With PBE0-D3(BJ), we obtain for the gas-phase reaction SbCl3(NH3) → SbCl3 + NH3 (remark: not checked against measurements) a bond dissociation enthalpy (BDE) at 298 K of 42.5 kJ mol⁻¹ and a reaction entropy change at 298 K, 1 bar of 121 J/(mol K).

With CCSD(T)//PBE0-D3(BJ), we obtain for the gas-phase reaction InCl2(Me-amd) → InCl2 + Me-amd (Me-amd: N,N'-dimethylacetamidinato) (remark: not checked against measurements; the program warned about an electronic state) a bond dissociation enthalpy (BDE) at 298 K of 364.9 kJ mol⁻¹.

With ωB97M(2)//PBE0-D3(BJ), we obtain for the gas-phase reaction BH3(AsH3) → BH3 + AsH3 (remark: this method missed its lab check) a bond dissociation enthalpy (BDE) at 298 K of 65.0 kJ mol⁻¹.

With ωB97M-V//PBE0-D3(BJ), we obtain for the gas-phase reaction RuF4 → RuF3 + F (remark: not checked against measurements) a bond dissociation enthalpy (BDE) at 298 K of 323.5 kJ mol⁻¹, a reaction Gibbs free energy at 298 K and 1 bar of 282 kJ mol⁻¹, a reaction Gibbs free energy at 500 K and 1 bar of 252 kJ mol⁻¹ and a reaction Gibbs free energy at 700 K and 1 bar of 223 kJ mol⁻¹.

With r²SCAN-D4//PBE0-D3(BJ), we obtain for the gas-phase reaction VI3 → VI2 + I a bond dissociation enthalpy (BDE) at 298 K of 224.4 kJ mol⁻¹.

Calculations on the gas-phase reaction Ti(hmds)(OMe)3 → Ti(OMe)3 + hmds (hmds: bis(trimethylsilyl)amido) with ωB97M(2)//PBE0-D3(BJ) (remark: not checked against measurements) yield a bond dissociation enthalpy (BDE) at 298 K of 382.9 kJ mol⁻¹.

With ωB97M-V//PBE0-D3(BJ), we obtain for the gas-phase reaction Ga(NH2)(NMe2)2 → Ga(NH2)(NMe2) + NMe2 (remark: not checked against measurements) a bond dissociation enthalpy (BDE) at 298 K of 309.7 kJ mol⁻¹, a reaction Gibbs free energy at 298 K and 1 bar of 251 kJ mol⁻¹, a reaction Gibbs free energy at 500 K and 1 bar of 211 kJ mol⁻¹ and a reaction Gibbs free energy at 700 K and 1 bar of 171 kJ mol⁻¹.

With ωB97M-V//PBE0-D3(BJ) in PySCF, we obtain for the gas-phase reaction Cu(NMe2) → Cu + NMe2 (remark: not checked against measurements) a bond dissociation enthalpy (BDE) at 298 K of 175.3 kJ mol⁻¹.

With r²SCAN-D4//PBE0-D3(BJ), we obtain for the gas-phase reaction TiCl3(OAc) → TiCl3 + OAc (remark: not checked against measurements) a bond dissociation enthalpy (BDE) at 298 K of 390.9 kJ mol⁻¹.

With CCSD(T)//PBE0-D3(BJ), we obtain for the gas-phase reaction Ni(CO)3 → Ni(CO)2 + CO a bond dissociation enthalpy (BDE) at 298 K of 140.4 kJ mol⁻¹.

Calculations on the gas-phase reaction NbMeF4 → NbF4 + Me with CCSD(T)//PBE0-D3(BJ) (remark: not checked against measurements) yield a bond dissociation enthalpy (BDE) at 298 K of 231.8 kJ mol⁻¹.

With r²SCAN-D4//PBE0-D3(BJ), we obtain for the gas-phase reaction AlCpCl2 → AlCpCl + Cl (remark: not checked against measurements) a bond dissociation enthalpy (BDE) at 298 K of 463.9 kJ mol⁻¹.